Q: What does DFT (r2SCAN) give for Ca₂Cu₃ZnSi₄ in P-4m2?
A: The small-sphere absorption in water over the 400–700 nm range is 16 μm²/μm³ and the small-sphere absorption in water over the 700–1350 nm range is 9.0 μm²/μm³.